Simulation summary

| Formula | System | Method | Remark | Result |
|---|---|---|---|---|
| amorphous In-Zn oxide (In:Zn = 2:1) | In atom (bonded to 5 O; to 6 O without the defect; 2.71 Å from the defect) at an O vacancy with one H 2.8 Å away (charge -1; as H on metal; the missing O was bonded to 3 In; the metals nearest to the vacant site are In at 1.4 Å, Zn at 2.0 Å, Zn at 2.4 Å, In at 2.5 Å and Zn at 3.2 Å) | r2SCAN | not checked against measurements; a learned potential made the glass; the structure isn't a minimum in HSE06; it may ionize in a larger cell; metals trap two of the electrons, and in HSE06 such forms are almost never as stable as charge +1; without the cell's charged background, about 0.2 eV higher per unit of positive charge; with the core hole its sign may differ | initial-state chemical shift of the In 1s binding energy from its mean in the defect-free film 0.14 eV; In 1s binding energy shift in the initial-state approximation, relative to the same atom without the defect 0.27 eV |
| wurtzite ZnO | molybdenum dopant on a zinc site, charge +2, 2 unpaired electrons, no free-carrier scattering, 1e20 defects/cm³ | r2SCAN + T-matrix and Boltzmann transport | this method missed its lab check on dopants that give free carriers; the defect's scattering is probably a little low; leaves out scattering by the defect's spin or reorientation; rough, as an atom is too loosely held to be harmonic; its structure depends on the supercell's size | average rate of phonon scattering by defects at 1.5 THz from bond-stiffness changes alone 91 ns⁻¹; average rate of phonon scattering by defects at 2 THz from bond-stiffness changes alone 27 ns⁻¹; average rate of phonon scattering by defects at 3 THz from bond-stiffness changes alone 60 ns⁻¹; average rate of phonon scattering by defects at 4 THz from bond-stiffness changes alone 65 ns⁻¹ |